| formula | space group | functional | remark | formation enthalpy [eV atom⁻¹] |
|---|---|---|---|---|
| SnIn2Se | Amm2, orthorhombic | BEEF-vdW | doubtful: it includes the strain energy of another functional's geometry | -0.15 |
| Zr3NO | R-3 | MACE-MPA-0 (machine-learned potential) | - | -1.79 |